Calculated properties

clean Ru(0001) surface, reaction Hf(OiPr)4 → C12H27HfO4* + H* (by C-H scission; Hf(OiPr)4 = tetraisopropoxohafnium) at a full inhibitor layer of (dimethylamino)trimethylsilane (bound by SiMe3(NMe2) → SiC5H14N* + ½ H2; 1.9 per nm²), 1.57 nm² periodic slab, gas held at 10 Pa / transition-state theory on optB88-vdW//r2SCAN+rVV10 (remark: not checked against measurements; an unconfirmed saddle; the inhibitors move aside, over an unknown barrier; with estimated vibrations) / Arrhenius activation energy of the surface reaction starting from the adsorbed state at 250 °C: 0.35 eV / base-10 logarithm of the unimolecular rate constant from the adsorbed state in s⁻¹ at 250 °C: 8.0 / log10(k_−1/s⁻¹) for the reverse step at 250 °C: 8.2 / log10 of the probability of reaction per gas-surface collision at 250 °C: -5.5
aqueous cleavage of the Si-O bond of SiF3-OSO2OH (a cluster model of SiO2 in sulfuric acid) by H3PO4, associative pathway, 3 additional explicit waters, etchant concentration 1 mol/L / LC-ωPBE-D3(BJ)/SMD//B3LYP-D4 (remark: this method missed its lab check) / free energy of the product complex with respect to the isolated reactants at 25 °C: -47.3 kJ/mol
atomic H adsorbed on Si(111), with one H on each top Si atom, coverage 0.87 per nm² / r2SCAN+rVV10 (remark: at best metastable, as a reacted form is lower in r2SCAN+rVV10; a bond of the surface opens) / E_vac(after adsorption) − E_vac(before adsorption): 0.04 eV / absolute net spin population of the adsorbate from Hirshfeld analysis: 0.04 Bohr magnetons
the first transition state in the aqueous cleavage of the Al-O bond of Al(OH)2(H2O)-OSi(OH)3 (a cluster model of a silicate of Al) by NH3, 3 further explicit waters, etchant at 1 mol/L, a path on which the metal first binds the new group; at this point: Al-N forms / B3LYP-D4/C-PCM / internuclear distance of the scissile Al–O bond to the leaving group: 1.746 angstrom / magnitude of the imaginary vibrational frequency: 143 cm^-1 / aluminum–nitrogen separation along the forming bond: 3.022 angstrom / forming bond–leaving group bond angle: 81 degrees
Cp adsorbed on Al/Ni-terminated NiAl(110) precovered with 2.4 Ni(Cp) per nm², A = 1.64 nm² / rev-vdW-DF2 (remark: this method missed its lab check on clean surfaces; the clean surface's cell may differ in width) / adsorption energy penalty vs. the clean surface (positive = weaker binding): 0.51 eV
In-N bond breaking by H3PO4(aq) in InN modeled as an In(OH)2(H2O)-NHIn(OH)2(H2O) cluster, 3 added explicit waters, c(etchant) = 1 mol/L, via initial addition of the new group to the metal / LC-ωPBE-D3(BJ)/SMD//B3LYP-D4 (remark: this method missed its lab check; the change with temperature is unreliable; the metal has fewer neighbors than in many solids, so may react far more easily than its film; the metal may hold too few waters; ωB97M-V's barriers on metals are below measured ones; forms with a further bridge, which can be much lower, were left out) / common logarithm of the transition-state theory (TST) rate per bond per second in 1 molar etchant at 80 °C: 0.6 / common logarithm of the transition-state theory (TST) rate per bond per second in 1 molar etchant at 160 °C: 2.8
transition state of the gas-phase silylation Cu(iPr-amd) + Si2H6 → Cu(SiH3) + SiH3N(C(CH3)(NCH(CH3)2))(CH(CH3)2), singlet path; iPr-amd: N,N'-diisopropylacetamidinate / ωB97X-D3(BJ) / magnitude of the imaginary vibrational frequency: 138 cm^-1 / length of the extra copper-silicon bond connecting the two reaction partners: 2.29 angstrom / Mayer bond order for the additional inter-reactant Cu-Si bond: 0.59 / Hirshfeld group charge Q of the atoms originating from the first reactant: 0.18 e
polar orthorhombic (Pca21) HfO2 with Mg on 6.25% of the cation sites and compensating vacancies on 3.12% of the O sites, stress-free, one quasi-random Hf30Mg2O62 cell, uniform polarization reversal with oxygen crossing the cation planes, through Pbcm / DFT (PBEsol) (remark: the same calculation in r2SCAN+rVV10 missed its lab check; real films switch at far lower fields) / intrinsic coercive field from the maximum slope of the switching path, forward: 22.6 MV/cm / backward-switching intrinsic Ec, from the steepest gradient of the energy–polarization path: 17.3 MV/cm
gas-phase fragmentation [CHClBrI]⁺ (rearranged structure) → [CHClBr]⁺ + I / ωB97M-V//ωB97X-D3(BJ) (remark: not checked against measurements) / 0 K dissociation energy: 0.40 eV
4H-SiC (P63mc) with As on 2.08% of the Si sites (1.0×10²¹ cm⁻³), periodic array of neutral dopants, site beside 4 C (quasi-cubic), at the undoped r2SCAN lattice, site symmetry 3m, no spin-orbit coupling / HSE06 on r2SCAN geometries (remark: this method missed its lab check; another form is close in energy, and other methods may prefer it) / optical mass m_opt of the unperturbed host bands filled to the same electron concentration: 0.421 m_0 / unscreened ħω_p (undoped host, rigid bands, same electron concentration): 1.82 eV
Si3Ge in the P-4m2 structure with 6.25% substitution of Ge by Al (7.5×10²⁰ cm⁻³), ordered alloy, periodic dopants in charge state q = 0, undoped lattice parameters from r2SCAN / DFT (r2SCAN) (remark: the same calculation in HSE06 missed its lab check) / SOC-induced change in optical effective mass (undoped host, rigid bands, same hole concentration): 5 %
monoclinic HfO2 in P21/c, monoclinic, tin–vacancy defect pair (Sn_Hf–V_O), at the O site with 3 Hf neighbors (average distance 2.08 Å), spin moment 0 μB in the +2 charge state and 1 μB in the +1 charge state, with the +2 charge state in a metastable structure / r2SCAN + one-dimensional multiphonon theory with HSE06 coupling (remark: one charge is never the lowest (negative U); the host also self-traps holes; such values missed their lab check badly, and real capture can be far faster) / hole capture cross-section σp at 300 K via direct multiphonon emission, defect charge q = +1 before capture: 3.3e-21 cm²
dissociation of [BiF(H2O)7]²⁺ into [BiF(OH)(H2O)3]⁺, H⁺ and 3 H2O in water / r2SCAN-D4/SMD//B3LYP-D4 with no outer waters and a literature proton hydration energy (remark: the same calculation in ωB97M-V/SMD missed its lab check; the method's mean absolute error on like measurements is 4.0 log units) / acid dissociation constant (pKa) at 25 °C: -0.5
one Ne atom on free-standing monolayer 1H-MoS2 with one Mo vacancy / RPBE-D3(0) on r2SCAN+rVV10 geometries (remark: r2SCAN+rVV10 missed its lab check on the few such cases measured; partly strain, at r2SCAN+rVV10's lattice constant) / ETS − E_sheet − E_gas for permeation: 2.68 eV / energy barrier Eb for crossing the membrane from the physisorption well: 2.72 eV / maximum energy along the penetration path relative to the in-pore well: 0.72 eV
gaseous Rh(thd)(CO)⁺, doublet, cation of: carbonyl(2,2,6,6-tetramethyl-3,5-heptanedionato)rhodium / ωB97X-D3(BJ) / stockholder (Hirshfeld) charge on Rh: 0.67 e / Hirshfeld charge on the 2,2,6,6-tetramethyl-3,5-heptanedionato ligand: 0.17 e / Hirshfeld fragment charge of CO: 0.17 e / Hirshfeld spin population on the Rh atom: 0.97 / Hirshfeld spin population on the 2,2,6,6-tetramethyl-3,5-heptanedionato ligand: 0.02 / sum of Hirshfeld spin populations on C and O of the carbonyl ligand: 0.00
reaction AsOI2(g) → AsOI(g) + I(g) / ωB97M-V//ωB97X-D3(BJ) (remark: not checked against measurements) / bond dissociation energy D_0: 0.32 eV